Calculated properties

ωB97M(2)//PBE0-D3(BJ) run on gas-phase reaction Mn(iPr-amd)2 + NH3 → Mn(NH2)(iPr-amd) + HiPr-amd, iPr-amd: N,N'-diisopropylacetamidinato (remark: not checked against measurements) finished: reaction enthalpy at 298 K = 96.5 kJ/mol
PBEsol ΔSCF on r2SCAN+rVV10 geometries run on bare Mo(110), surface Mo atom (bonded to 10 Mo, and to O of the adsorbate; 0.1 Å above the adsorbate-free surface's top heavy atom) beside intact adsorbed RuCpEt(CO)2, coverage 0.89 per nm² (remark: its lab check passed, but had no case like this) finished: core-level Mo 3d5/2 binding energy (from the Fermi level, calibrated to one measured line) = 227.87 eV, core-level Mo 3d5/2 binding-energy shift (relative to the substrate's own line) = -0.02 eV
HSE06 on r2SCAN geometries run on amorphous In-Ga-Zn oxide (In:Ga:Zn = 2:1:3), O atom (bonded to 2 In, 1 Ga and 1 Zn; 3.30 Å from the defect) at an O vacancy (charge 0; the missing O was bonded to 2 In, 1 Ga and 1 Zn; nearest metals In at 1.9 Å, In at 2.2 Å, Ga at 2.4 Å, Zn at 3.0 Å and Zn at 3.4 Å) (remark: such values missed their lab check; a learned potential made the glass; includes a lasting rearrangement of the glass) finished: quadrupole coupling C_Q of ¹⁷O = 1.15 MHz
r2SCAN+rVV10 run on TaF5 adsorbed on α-cristobalite SiO2(101) with a mixed termination of 2.4 trimethylsiloxy and 2.4 OH nm⁻², molecular adsorption, coverage 0.61 nm⁻² (remark: distant slab atoms move, so it may depend on the cell's size; one of several forms of this termination) finished: shortest bond from adsorbate Ta to surface O = 2.22 Å, shortest hydrogen bond (O-H···F, from the surface's H to the acceptor) = 1.89 Å, largest change in Ta-F bond length on adsorption = 0.060 Å
LAK on r2SCAN geometries run on amorphous In-Zn oxide (In:Zn = 1:1), In atom (bonded to 5 O; to 6 O without the defect; 2.59 Å from the defect) at an O vacancy holding two H (charge +2; as one H on metal and a hydroxyl; the missing O was bonded to 4 In; nearest metals In at 2.0 Å, In at 2.1 Å, In at 2.4 Å, In at 2.6 Å and In at 3.5 Å) (remark: such values missed their lab check, which had only other elements; a learned potential made the glass; the sign means little, as η is near 1) finished: quadrupole coupling C_Q of ¹¹⁵In = 174 MHz
RPBE//r2SCAN+rVV10 run on hydroxylated monoclinic HfO2(-111), with 2.3 terminal OH and 2.3 bridging OH per nm², reaction O-H* + O-HfBr3* → (O)2HfBr2* + HBr (later ligand exchange; following O-H* + HfBr4 → O-HfBr3* + HBr; the grafted Hf is bonded to two O and one OH of the surface), 1.31 nm² cell (remark: r2SCAN+rVV10 missed its lab check on barriers; a lower path may exist; other bonds change too; the saddle may be that of another motion) finished: activation barrier = 1.50 eV, reverse barrier (from the adsorbed products) = 0.08 eV, overall barrier (largest rise from any state to a later one, desorption included) = 1.50 eV
transition-state theory on r2SCAN-D4//PBE0-D3(BJ) run on gas-phase reaction PH2(NEtMe) → PH + HNEtMe (remark: not checked against measurements; the products need a change of spin) finished: log10 of the high-pressure rate constant in s⁻¹ (200 °C) = -9.2, log10 of the high-pressure rate constant in s⁻¹ (300 °C) = -5.2, log10 of the high-pressure rate constant in s⁻¹ (400 °C) = -2.5
LC-ωPBE-D3(BJ)/SMD//B3LYP-D4 run on aqueous cleavage of the Ge-O bond of Ge(OH)3-OSiH3 (a cluster model of SiGe's oxide) by acetic acid, 3 added explicit waters, c(etchant) = 1 mol/L, along the associative path (remark: this method missed its lab check) finished: Gibbs energy of the reactant complex relative to the separated reactants (25 °C) = 23.2 kJ/mol, Gibbs energy of the first intermediate relative to the separated reactants (adduct, 25 °C) = 40.8 kJ/mol, Gibbs energy of the second transition state relative to the separated reactants (H transfer, 25 °C) = 54.5 kJ/mol, Gibbs energy of the second intermediate relative to the separated reactants (adduct, 25 °C) = 53.6 kJ/mol, Gibbs energy of the third transition state relative to the separated reactants (Ge-O breaks, 25 °C) = 55.6 kJ/mol, Gibbs energy of the product complex relative to the separated reactants (25 °C) = 37.3 kJ/mol